Calculated properties

[DD-PBE0 on HSE06 geometries] InGaZnO₄ [P2/m], S substituting for O (S_O), Ga and Zn ordered in rows, charge +3, spin 1/2, on the O site with 3 In and 1 Zn at a mean 2.12 Å, about C1 symmetry, nucleus: Zn with 3 O at 1.85 to 1.99 Å and 1 S at 2.37 Å, 2.37 Å from the atom with the most spin (remark: this charge is never the stable one; the sign means little, as η is near 1): quadrupole coupling constant of ⁶⁷Zn = 40.8 MHz
[rev-vdW-DF2//r²SCAN+rVV10] a-SiO₂ (4.1 OH/nm²), reaction BuNH2 → C4H10N* + H* (by N-H scission, opening one of the surface's Si-O bonds; BuNH2 = butylamine), supercell area of 1.45 nm² (remark: not checked against measurements; one patch of a glass that a learned potential made; the slab has a lower form): reaction energy from the separated reactants to the adsorbed products = -0.41 eV